DFT results

r2SCAN+U gives a (111)-oriented CaMnF6 surface in Fm-3m (half a layer of Ca termination above 3 F, from the bulk band edges) an E_vac − E_CBM of 5.42 eV.

r2SCAN+rVV10 predicts that LiC3O3N3H3Cl in R3m has a layer strain upon isolation from the bulk of 0.8 %, a bulk interlayer spacing of 3.07 Å and a closest atomic contact between neighboring layers of 2.08 Å.